First-principles data

According to PET-OMat-S (machine-learned potential), Al on the Ge site in Ru$_{4}$Hf$_{3}$Ge in Pmmm (1 out of 4) has a substitution energy E$_{sub}$ of -0.96 eV.

According to r²SCAN-L, Cd on the Ag site (next to 8 Ag and 4 Au) in Ag$_{2}$Au in Fddd (1 out of 16) (remark: doubtful: it includes the strain energy of another functional's geometry) has a substitution energy E$_{sub}$ of -0.28 eV.

According to PET-OMAD-S (machine-learned potential), Cu substituting for Nb in C15 NbCr2 in Fd-3m (1 in 8) has a substitution energy E$_{sub}$ of 1.19 eV.

At the mBEEF level, Mo on the Ta site in RhTa$_{2}$C in R$\bar{3}$m (1 out of 14) (remark: doubtful: it includes the strain energy of another functional's geometry) shows a substitution energy E$_{sub}$ of 0.98 eV.

At the rVV10 level, N on the Se site (site 2 of 3) in Mo$_{3}$TiS$_{5}$Se$_{3}$ in Cm (1 out of 6) shows a substitution energy E$_{sub}$ of 1.23 eV.

At the HSE06 hybrid DFT level, Ni on the Co site (12-fold site) in Co$_{7}$Ti$_{4}$Ge$_{3}$Si$_{3}$ in R3m (1 out of 14) (remark: doubtful: the cells may differ in a second way, such as a distortion that only some of them made, so their differences needn't come from the stated change) shows a substitution energy E$_{sub}$ of -0.38 eV.

According to DFT-LDA, Sn on the In site in InZr$_{2}$Mg in P4/mmm (1 out of 8) (remark: doubtful: it includes the strain energy of another functional's geometry) has a substitution energy E$_{sub}$ of -0.39 eV.

According to HSE06 hybrid DFT, As on the Se site in PdFr$_{2}$Se$_{2}$ in Immm (1 out of 14) has a substitution energy E$_{sub}$ of 1.61 eV.